DFT results

InGaS₂ (space group P6₃mc, #186) | SevenNet-l3i5+D3(BJ) (machine-learned potential) | formation enthalpy -0.63 eV atom⁻¹
PbCdS₂ (space group P4/mmm, #123) | rVV10 | atomic volume 24.4 Å³/atom
Y₂WO₆ (space group Cmce, #64) | PBE (remark: doubtful) | electron effective mass m* 0.46 m_e
Mn2FeNi (space group P4mm), +4.5% uniaxial strain along [100] | SevenNet-l3i5 (machine-learned potential) | atomic volume 11.0 Å³/atom